Calculated properties

At the hybrid DFT (HSE06) level, a V_Zn^{×} center in ZnPdLa2 [P2_1/m] (32-atom cell, from the pure elements) (remark: doubtful: it includes the strain energy of another functional's geometry) shows a defect formation energy of 0.86 eV.
According to HSEsol, TlF3 [Pnma] has a computed direct band gap of 3.244 eV.